Calculated properties

zinc monoxide (ZnO), F_O–Cu_Zn complex, charge +1, spin 1/2, about Cs symmetry, nucleus: Zn with 4 O at 1.96 to 2.01 Å, 3.15 Å from the atom with the most spin, mean of 2 alike / r²SCAN on HSE06 geometries / quadrupole coupling eQVzz/h of ⁶⁷Zn 8.25 MHz / net spin on the atom (in its Voronoi cell) 0.007 electrons